Crystal, Symmetry, Method, Remark, Formation energy per atom [eV atom⁻¹]
Co22InC6, No. 216, DFT-PBE, -, 0.1
Ca3La3CdPb, No. 166, DFT-PBE, -, -0.2
PbSi2CGe2, No. 44, DFT-r2SCAN, doubtful: it includes the strain energy of another functional's geometry, 0.4
NiAgCu, No. 156, PW91, doubtful: it includes the strain energy of another functional's geometry, 0.2
Nb3CrN4, No. 12, DFT-r2SCAN, not the ground state; doubtful: it includes the strain energy of another functional's geometry, -1.0
Ba2ZrTiO6, Pmm2, DFT-r2SCAN, -, -3.5
Cd2Bi2Te5, P-3m1, SevenNet-l3i5 (machine-learned potential), doubtful: it includes the strain energy of another functional's geometry, -0.2
Ca2TiSnO6, No. 123, DFT (LDA), doubtful: it includes the strain energy of another functional's geometry, -3.0